DFT results

| Crystal | Space group | Case | Method | Remark | Result |
|---|---|---|---|---|---|
| the transition state of the gas-phase protolysis MoH2(EtCp)2 + HCOOH → MoH(EtCp)2(HCOO) + H2 | - | singlet path | ωB97X-D3(BJ) | - | distance between the Mo and H atoms of the bond being broken 2.37 Å; Mo–H Mayer BO (bond being broken) 0.17; distance between the H and O atoms of the bond being broken 1.91 Å; H–O Mayer BO (bond being broken) 0.03; d(Mo–O) of the forming bond 2.94 Å; Mayer bond order of the forming Mo-O bond 0.23 |
| ordered Ge$_{0.25}$Si$_{0.75}$ | P$\bar{4}$m2 | titanium incorporated on the silicon sublattice, an ordered alloy, on the 2g site with 2 Si + 2 Ge neighbours at a mean 2.38 Å, in the growth that favours it most, with chemical potentials relative to the elements of -1.66 eV for Ti and 0 eV for Si | r²SCAN with HSE06 band edges | not checked against measurements | defect formation energy ΔH$_{D}$,q (q = -2, E$_{F}$ = E$_{V}$) 5.86 eV |
| amorphous In-Zn oxide (In:Zn = 1:2) | - | O atom (bonded to 1 In and 3 Zn; 3.04 Å from the defect) at an O vacancy (charge +2; the missing O was bonded to 1 In and 3 Zn; nearest metals Zn at 2.5 Å, In at 2.8 Å, Zn at 2.9 Å, Zn at 3.0 Å and Zn at 3.1 Å) | r²SCAN | not checked against measurements; a learned potential made the glass; without the cell's charged background, about 0.2 eV higher per unit of positive charge; with the core hole its sign may differ | initial-state oxygen 1s core-electron binding energy minus its mean value in the film without defects 0.30 eV; change in the atom's initial-state O 1s binding energy on introducing the defect 0.29 eV |
| alpha-germanium | - | chromium at a substitutional site, at the measured lattice, charge -1, spin 3/2, about C3v symmetry, nucleus: Cr with 4 Ge at 2.45 to 2.46 Å, part of the defect and with the most spin | PBEsol on HSE06 geometries | not checked against measurements; may be spin-contaminated; sensitive to the k-mesh; rough, as it's sensitive to the k-mesh | ⁵³Cr quadrupole coupling constant 19.5 MHz |
| Ga on Hf's site near the interface of amorphous HfO2 on amorphous InGaZn4O7 | - | 1.2 Å into the amorphous HfO2 from interface 2, at a site bonded to 6 O | TASK | one site in one model; a metastable level in HSE06; involves a charge at which the stack's own anions bond to each other; the same calculation in HSE06 missed its lab check | (+1/0) charge transition level above the VBM of amorphous InGaZn$_{4}$O$_{7}$ 0.55 eV |
| a 4-atom Mn cluster on monolayer MoSe2 | - | lowest heaped or upright form | r²SCAN+rVV10 | - | shortest intracluster Mn–Mn distance 2.65 Å; nearest-neighbour distance to surface Se 2.54 Å; net Bader charge of the cluster 1.47 e; Hirshfeld-partitioned net spin moment on the supported cluster 8.6 Bohr magnetons; E$_{adh}$, frozen free-cluster reference (positive = bound) 2.30 eV |
| a-Ga-Zn-O (cation ratio Ga:Zn = 1:1) | - | Zn atom (neighbours O at 2.02, 2.02 and 2.08 Å; H at 1.58 Å; nearest metal Ga at 2.84 Å; 1.58 Å from the defect) at interstitial H (charge -1; as H on metal; nearest metals Zn at 1.6 Å, Zn at 1.8 Å, Ga at 3.1 Å, Ga at 3.2 Å and Zn at 3.3 Å) | HSE06 on r²SCAN geometries | such values missed their lab check; a learned potential made the glass; usually not the lowest form at this charge | electric quadrupole interaction constant C_Q(⁶⁷Zn) 35.7 MHz; EFG asymmetry parameter η 0.54 |
| a-SiO$_{2}$ carrying 1.4 free OH nm⁻² | - | reaction Si(acac)4* + 4 H* (on O) → Si vacancy holding 4 H + Si(acac)4(g) at a top Si atom (originally bonded to 4 O), 1.45 nm² cell | HSE06-D3(BJ)//r²SCAN+rVV10 | not checked against measurements; a state may be metastable; another Si also takes a fifth neighbour, which the equation doesn't show; one patch of a glass that a learned potential made; the site is in a strained three-membered ring; the surface is metastable, as it has a lower form | desorption energy (E$_{des}$) of the etch product 2.76 eV |
| α-Al2O3 | R-3c | Nb on Al's site, charge +1, spin 1/2, about C1 symmetry, nucleus: Al with 6 O at 1.85 to 1.98 Å, 3.59 Å from the atom with the most spin | DD-PBE0 on HSE06 geometries | - | quadrupole coupling constant C$_{Q}$(²⁷Al) 1.78 MHz; N↑ − N↓ in the atom's Voronoi cell 0.003 electrons |
| rutile SnO2 | P42/mnm | N on O's site next to Sb on Sn's site, in its lowest form at each charge | r²SCAN | the supercell may bias an open shell's anisotropy; not checked against measurements | slope of defect formation energy vs. (001) biaxial tensile strain, charge state +1, Fermi level at VBM 5 meV/%; formation energy strain slope, uniaxial tension ∥ [100], q = +1, E$_{F}$ − E$_{VBM}$ = 0 1 meV/% |
| a-Ga-Zn-O (cation ratio Ga:Zn = 1:2) | - | O atom (bonded to 1 Ga and 2 Zn; 2.71 Å from the defect) at an O vacancy with one H 2.1 Å away (charge +1; as H on metal; the missing O was bonded to 3 Ga; the metals nearest to the vacant site are Ga at 1.9 Å, Ga at 2.2 Å, Ga at 2.4 Å, Zn at 2.6 Å and Zn at 2.7 Å) | r²SCAN | such values missed their lab check; a learned potential made the glass | ¹⁷O quadrupolar coupling constant C_Q -4.61 MHz; EFG asymmetry parameter η 0.78 |
| Ge_2O≡Ge• dangling bond with added SH, near the HfO$_{2}$/Ge(001) interface | - | 0.3 Å into the Ge from interface 2, the lower (001) face of Ge against HfO2 | HSE06 | one site in one model | net spin magnetic moment in charge state 0 0.00 Bohr magnetons |
| a 5-atom Mn cluster on bare RuAl(110) | - | lowest form found, unreacted with the surface | r²SCAN+rVV10 | this method missed its lab check; the program warned about an electronic state; the slab's magnetism may be an artefact | binding energy per atom relative to isolated adatoms (positive = bound) 0.13 eV; average energy per atom needed to remove all atoms of the cluster from the surface to vacuum as free atoms 3.63 eV; splitting energy into 3-atom + 2-atom adsorbed clusters 0.01 eV |
| Ce-alloyed polar Pca2₁ ZrO$_{2}$ with Ce on 12.5% of cation sites | - | (001) film at +2% biaxial strain, one quasi-random Zr28Ce4O64 cell, uniform polarization reversal with the polar and spacer layers swapping roles | r²SCAN | the same calculation in r2SCAN+rVV10 missed its lab check; real films switch at far lower fields | intrinsic switching field from the maximum slope of the energy path, forward 17.0 MV/cm; intrinsic switching field from the maximum slope of the energy path, backward 20.2 MV/cm |
| Cl transfer from adsorbed Si2Cl6 to the Si/Ti-terminated C54-TiSi2(131) surface (unit cell with a < b < c) to give SiCl2SiCl3* and Cl* | - | - | optB88-vdW//rev-vdW-DF2 | not checked against measurements | ΔE$_{r}$ (each adsorbed species calculated separately) -2.60 eV |
| the gas-phase silylation Cu(iPr-amd) + Si2Cl6 → Cu(SiCl3) + SiCl3N(C(CH3)(NCH(CH3)2))(CH(CH3)2) | - | iPr-amd: N,N'-diisopropylacetamidinate | PBE0-D3(BJ)//ωB97X-D3(BJ) | not checked against measurements | ΔH$_{r}$(T = 298 K) -100.8 kJ/mol |